DFT results

compound, case, theory, result
"initially bare Si(100), with buckled dimers (p(2×2)), then modified (added Br: 8.5 per nm²)", "recoil ejection of Br from the surface, kick along the outward normal to the Br atom, which has 1 Br-Si bond to the surface and is outermost, 1.18 nm² cell at 0 K, one trajectory after a recoil of 3.668 eV, the departing fragment being the kicked atoms with any ligands that hung on them, less any that have broken away", r²SCAN molecular dynamics, restoring force on the departing fragment at 17.47 fs 1.80 eV/Å; restoring force on the departing fragment at 38.66 fs 2.19 eV/Å; restoring force on the departing fragment at 66.48 fs 2.25 eV/Å; restoring force on the departing fragment at 126.1 fs 0.62 eV/Å; restoring force on the departing fragment at 233.42 fs -1.06 eV/Å; restoring force on the departing fragment at 281.12 fs 0.71 eV/Å
gallium mononitride, "boron substitutional on gallium adjacent to an iron substitutional on gallium, charge 0, spin 5/2, about C1 symmetry, nucleus: Ga with 4 N at 1.94 to 1.95 Å, 3.17 Å from the atom with the most spin", r²SCAN on HSE06 geometries, nuclear quadrupole coupling constant (NQCC) of gallium-69 4.35 MHz; integrated spin magnetization in the atom's Voronoi volume 0.010 electrons